First-principles data

| crystal | case | theory | remark | base-10 logarithm of the per-site net rate in s⁻¹ at 150 °C, assuming no competing reactions | base-10 logarithm of the per-site net rate in s⁻¹ at 250 °C, assuming no competing reactions | base-10 logarithm of the per-site net rate in s⁻¹ at 350 °C, assuming no competing reactions | base-10 logarithm of the per-site net rate in s⁻¹ at 450 °C, assuming no competing reactions |
|---|---|---|---|---|---|---|---|
| OH-terminated amorphous HfO2 (6.7 OH nm⁻²) | reaction C6H4N3* + H* → benzotriazole at a full inhibitor layer of benzotriazole (bound by benzotriazole + OH* → C6H4N3* + H2O; 4.2 per nm²), 1.19 nm² surface unit cell | transition-state theory on HSE06-D3(BJ)//r²SCAN+rVV10 | r2SCAN+rVV10 missed its lab check on layers' densities and losses; one patch of a glass that a learned potential made; the loss may only thin the layer | 3.2 | 5.9 | 7.6 | 8.8 |